Calculated properties

Formula, Space group, Theory, Remark, Formation energy per atom [eV atom⁻¹]
ordered TiSe2.5S0.5, Pm, rev-vdW-DF2, -, -0.91
Mn2Al2Si, P-3m1, SCAN, doubtful: it includes the strain energy of another functional's geometry, -0.25
Ti3NbCoAl5, P4mm, r²SCAN, -, -0.46
Zr2CrTi2Mn, Cmcm, WC, doubtful: it includes the strain energy of another functional's geometry, -0.06
Ir3Cu5, P4mm, r²SCAN, -, 0.13
Na2Ge2Se5, P2_1/c, r2SCAN+rVV10, -, -0.67
Rb3SeO4F, I4/mcm, r²SCAN, -, -1.87
Ba3CaTi4O10, I4/mmm, rMS-RPBEl, doubtful: it includes the strain energy of another functional's geometry, -2.71